DFT results

## BiCdSe2I (C2/m), holes
r2SCAN + SOC results
remark: The undoped crystal's own electrons and holes change the coefficient by 10 μV/K or more up to 10¹⁸ per cm³ at 900 K, and the second set's often at heavier doping and lower temperature too. Those values hang on the gap, and on giving electrons and holes the same relaxation time. r2SCAN usually makes a gap too narrow. HSE06 gives these bands a gap of 1.58 eV
highest power factor over relaxation time (300 K): 20 ×10¹⁰ W/(m K² s)
highest power factor over relaxation time (600 K): 43 ×10¹⁰ W/(m K² s)
highest power factor over relaxation time (900 K): 57 ×10¹⁰ W/(m K² s)